Simulation summary

With DFT-PBEsol, we obtain for Sr3MgCd3La [I4/mmm] an electronic density of states near the Fermi level (within about 0.4 eV) of 0.800 states/eV per atom and a mixing enthalpy with respect to P4/mmm Sr3Mg4La and P4/mmm Sr3Cd4La of -0.320 meV atom⁻¹.

With DFT (LDA), we obtain for Ba incorporated on the La sublattice in LaPPd5 [P4/mmm] (1 out of 4) an electronic density of states near the Fermi level (within about 0.4 eV) of 0.355 states/eV per atom.

Calculations on S incorporated on the O sublattice (site 1 of 2) in HfMgO6Y2 [R3] (1 out of 24) with DFT-HSE06 yield a lattice constant a of 5.578 Å, a cell length c of 14.59 Å, a mean dopant-site bond length (CN = 4) of 2.506 Å and a relative change in volume per atom of 3.267 %.

Calculations on Li substituting for Ga in YAu2Ga2 [I4/mmm] (1 in 10) with DFT-r2SCAN yield an electronic density of states near the Fermi level (within about 0.4 eV) of 0.431 states/eV per atom.

With MACE-MPA-0 (machine-learned potential), we obtain for Al substituting for Ge in Mg3IrGa3Ge2 [P31m] (1 in 6) a ΔE_sub of 0.5 eV.

With DFT-r2SCAN, we obtain for Ga2BN2P [Imm2] a mean atomic volume of 12 A^3/atom.

With DFT-PBEsol, we obtain for a CuSi4Ti4(010) slab [C2/m] (slab thickness = 5.4 Å) a theoretical bandgap of 0.0 eV.

Calculations on a (100) slab of sodium chromate (Na2CrO4) [I-42m] (slab thickness = 13.8 Å) with PET-OMat-S (machine-learned potential) yield a surface energy per unit area of 0.3 J/m².